Computed values

According to r2SCAN, the (001) surface of Zr2ZnN (Cmcm) has a surface formation energy of 1.71 J/m^2. According to the study of adsorption in HSE06+D4 (starting from r2SCAN's structures), the (100) surface of skutterudite NiSb$_3$ has an E$_{ads}$ of OH (HSE06+D4) of 0.07 eV, a ΔE$_{ads}$ of Cl (HSE06-D4) of -0.72 eV and a difference in adsorption energies (Cl minus OH) at the HSE06-D4 level of -0.79 eV. According to r2SCAN, La$_2$MgGa$_6$ (P$\bar{3}$m1, trigonal) has an average volume per atom of 21.2 Å³ per atom. At the r2SCAN+D4 level, Ta$_7$S$_{12}$ (C2/m, monoclinic) shows an E$_{form}$ of -1.25 eV/atom. At the PBEsol level, HfTa$_{63}$N$_{64}$ (Fm$\bar{3}$m, cubic) shows an average volume per atom of 10.5 Å³ per atom. According to rev-vdW-DF2, Bi4P2Te3 (P-3m1) has an average volume per atom of 30.2 Å³ per atom. According to r2SCAN, LiTiIrAl (F$\bar{4}$3m, cubic) has a ρ$_{calc}$ of 8.11 g cm⁻³, an E$_{hull}$ (compound itself excluded from the hull) of -59 meV atom⁻¹, an atomization energy per atom of 5.03 eV/atom and a total density of states (TDOS) at E$_F$ of 0.80 per eV per atom. At the r2SCAN+rVV10 level, Sr$_2$ZnAsN (P4/mmm, tetragonal) shows a ρ$_{calc}$ of 5.10 g cm⁻³, an E$_{hull}$ (compound itself excluded from the hull) of 153 meV atom⁻¹, an atomization energy per atom of 3.56 eV/atom and a total density of states (TDOS) at E$_F$ of 0.15 per eV per atom. According to r2SCAN, KLaPdO3 (Immm) has a static relative permittivity of 13.2. At the an optimally tuned hybrid (PBE-based) level, kesterite Ag$_2$ZnSnS$_4$ shows a tuned percentage of short-range HF exchange of 27.2 % and a mean-square spread of the Wannier orbital chosen for optimal tuning of 2.21 Å². At the r2SCAN level, Sr$_4$Ga$_3$Si (Pmm2, orthorhombic) shows an E$_{form}$ of -0.50 eV/atom. According to r2SCAN+rVV10, the (100) surface of brannerite-type ZnV2O6 (C2/m) has a surface formation energy of 0.92 J/m^2. At the r2SCAN level, Ni2GaS3 (I-4m2) shows a max. atomic moment of 0.70 Bohr magnetons, a volume magnetization μ$_{0M}$ of 0.00 T, a spin polarization ratio at the Fermi energy (absolute value) of 0.00 % and an energy by which FM order is favored over the best competing order of -20 meV per magnetic atom. According to r2SCAN, the (0001) surface of LiScTe$_2$ (P$\bar{3}$m1, trigonal) has an E$_{vac}$ − E$_{VBM}$ of 3.40 eV. At the r2SCAN+U+rVV10 level, the (011) surface of CuMgP$_2$O$_7$ (P$\bar{1}$, triclinic) shows a surface formation energy of 0.83 J/m^2. At the r2SCAN+rVV10 level, In$_4$Se$_3$S$_2$ (C2/m, monoclinic) shows an average volume per atom of 25.7 Å³ per atom.